Computed values

Compound & Space group & System & Theory & Remark & Result & experiment \\
\hline
PdPtPTe3 & C2/m & - & r2SCAN-L & doubtful: it includes the strain energy of another functional's geometry & energy of mixing from Pd2PTe3 and Pt2PTe3 in the P-3m1 structure 5.086 meV/atom & - \\
cinnabar-type mercuric selenide & - & Nb replacing Hg, 1/12 substitution & MACE-MPA-0+D3(BJ) (machine-learned potential) & - & substitution energy -0.23 eV & - \\
ordered In0.5Al1.5NAs & P3m1 & - & PBEsol & - & bulk modulus 98 GPa & - \\
YAgSSe & R-3m & Br replacing S, 1/8 substitution & r2SCAN & - & calculated widest gap near the Fermi level 1.974 eV; calculated gap between filled and empty levels 0.000 eV & - \\
Ti3Pt & Pm-3n & Ag substituting for Ti, 1 in 24 & r2SCAN & - & substitution energy 0.96 eV & - \\
γ-titanium monoaluminide & - & Ag replacing Al, 1/16 substitution & LDA & - & density of states within about 0.4 eV of the Fermi level 0.935 states/eV per atom & - \\
YTi2Ir2 & I4/mmm & - & MVS & - & density of states within about 0.2 eV of the Fermi level 0.956 states/eV per atom & - \\
Pb4SnTe5 & I4/mmm & (100) surface, 9.1 Å film & r2SCAN+rVV10 & - & calculated band gap 0.83 eV & Pb0.8Sn0.2Te (alloy, Fm-3m): band gap 0.21 eV (300 K, p-type, electrolyte contact, near-surface region, capacitance-voltage extrapolation) \\
pyrite-type palladium dinitride & - & neutral missing N atom, periodic cell with 48 atoms & HSE06 & - & calculated gap between filled and empty levels 0.000 eV & - \\
YZrBi & I4/mmm & Sn replacing Bi, 1/10 substitution & LDA & doubtful: it includes the strain energy of another functional's geometry & substitution energy 0.04 eV & - \\
BaLa2Zn3(110) surface & P4/mmm & slab thickness = 5.3 Å & HSE06 & - & calculated band gap 0.00 eV & - \\
PdGa4Al & I4/mcm & - & PET-OMat-S (machine-learned potential) & - & elastic constant C44 23.45 GPa; Poisson's ratio (Hill average) 0.303 & - \\